Computed values

Task: estimate the HSE06 hybrid DFT result for Li₃In₁₇N₁₈ (Pm, #6).
Answer: calculated band gap 0.80 eV

Task: estimate the HSE06 hybrid DFT result for LiBiO2(OH)2 (Pm).
Answer: calculated band gap 2.64 eV